| Compound | Symmetry | System | Method | Remark | Result |
|---|---|---|---|---|---|
| Mg₅In | R32, No. 155 | (101̄0) facet, 4.7 Å film | DFT-HSE06 | - | mean density of states in a window of roughly ±0.2 eV centred on E_F 0.476 states/eV per atom |
| Mg₂HfZn₃ | - | (101) slab, about 12 Å thick ({310} on the underlying cubic axes) | DFT-PBEsol | - | mean density of states in a window of roughly ±0.2 eV centred on E_F 0.506 states/eV per atom |
| TiPSe | Immm | - | DFT (LDA) | - | mean density of states in a window of roughly ±0.2 eV centred on E_F 0.171 states/eV per atom |
| CaLa₄Y | P4/mmm, No. 123 | - | DFT-PBEsol | - | mean density of states in a window of roughly ±0.2 eV centred on E_F 1.401 states/eV per atom; arithmetic mean of the Voigt and Reuss shear moduli 16.83 GPa; modulus of elasticity (Hill average) 41.89 GPa; elastic stiffness constant C11 56.60 GPa; elastic stiffness constant C12 3.47 GPa; elastic stiffness constant C13 21.09 GPa |
| ScZrGa₄ | Imm2, No. 44 | (010) facet, 9.8 Å film | rev-vdW-DF2 | - | mean density of states in a window of roughly ±0.2 eV centred on E_F 0.480 states/eV per atom |
| ZrNi₂Sn | P6₃/mmc, No. 194 | (112̄0) facet, 10.6 Å film | HISS | - | mean density of states in a window of roughly ±0.2 eV centred on E_F 0.401 states/eV per atom |
| MgTaPt2 | - | (110) film, about 12 Å thick | HISS | - | mean density of states in a window of roughly ±0.2 eV centred on E_F 0.455 states/eV per atom |
| Hf3Cu | P4/mmm | (110) surface, 8.8 Å film | DFT-PBEsol | doubtful | mean density of states in a window of roughly ±0.2 eV centred on E_F 1.221 states/eV per atom |
| VMo₃ | Fm3̄m, No. 225 | - | DFT-r2SCAN | - | mean density of states in a window of roughly ±0.2 eV centred on E_F 0.512 states/eV per atom; average v_F 6.643 10⁵ m/s |
| LaFeCN | P4/nmm, No. 129 | (100) facet, 7.2 Å film | DFT-HSE06 | - | mean density of states in a window of roughly ±0.2 eV centred on E_F 0.281 states/eV per atom |
| OsAl | - | (110) slab, about 11 Å thick, with Ru for the outermost Os | DFT-HSE06 | - | mean density of states in a window of roughly ±0.2 eV centred on E_F 0.693 states/eV per atom |
| Zr₂Nb | P4/nmm, No. 129 | (100) facet, 8.3 Å film | WC | - | mean density of states in a window of roughly ±0.2 eV centred on E_F 1.443 states/eV per atom |
| ZnAl | P4/nmm, No. 129 | (100) facet, 9.8 Å film | HISS | doubtful | mean density of states in a window of roughly ±0.2 eV centred on E_F 0.251 states/eV per atom |
| AuAl | P63/mcm | (0001) surface, 9.5 Å film | DFT-HSE06 | - | mean density of states in a window of roughly ±0.2 eV centred on E_F 0.254 states/eV per atom |
| CaZn₂Al₂ | I4/mmm, No. 139 | (100) facet, 8.2 Å film | DFT-PBEsol | doubtful | mean density of states in a window of roughly ±0.2 eV centred on E_F 0.454 states/eV per atom |
| Nb₄SnC₂P | P6̄m2, No. 187 | (112̄0) facet, 8.1 Å film | mBEEF | - | mean density of states in a window of roughly ±0.2 eV centred on E_F 0.618 states/eV per atom |